Calculated properties

With PBEsol, we obtain for Si: silicon with 2 O and 2 P added, and 2 Si removed, in charge state +1, structure f0fec3 an energy from the start of 0.99 eV.